Computed values

We ran LAK on r2SCAN geometries on a Ga atom (bonded to 4 O; 3.26 Å from the defect) at an O vacancy holding one H (charge -1; as H on metal; the missing O was bonded to 2 In and 1 Ga; nearest metals Ga at 1.6 Å, In at 2.3 Å, Ga at 3.3 Å, In at 3.6 Å and In at 3.7 Å) in low-density amorphous InGaZnO4 (4.75 g/cm³) (remark: such values missed their lab check; a learned potential made the glass; metals trap two of the electrons, and in HSE06 such forms are almost never as stable as charge +1) and found that its quadrupole coupling C_Q of ⁷¹Ga is 13.9 MHz.